{"compound": "intermetallic CaPd", "space_group": "#63", "method": "DFT-r2SCAN", "principal EFG component V_zz at the Ca site [×10²¹ V/m²]": -0.55, "electric field gradient asymmetry η at the calcium nucleus": 0.45, "abs(C_Q) for Ca [MHz]": 0.538, "position of the highest-frequency peak in the calcium NQR spectrum [MHz]": 0.113, "principal EFG component V_zz at the Pd site [×10²¹ V/m²]": 4.97, "electric field gradient asymmetry η at the palladium nucleus": 0.65}
{"compound": "intermetallic La₈RuAl₂", "space_group": "#12", "method": "DFT-r2SCAN", "principal EFG component V_zz at the Ru site [×10²¹ V/m²]": 10.6, "electric field gradient asymmetry η at the ruthenium nucleus": 0.16, "abs(C_Q) for Ru [MHz]": 118, "position of the highest-frequency peak in the ruthenium NQR spectrum [MHz]": 35.3, "principal EFG component V_zz at the Al site [×10²¹ V/m²]": -1.20, "electric field gradient asymmetry η at the aluminum nucleus": 0.74}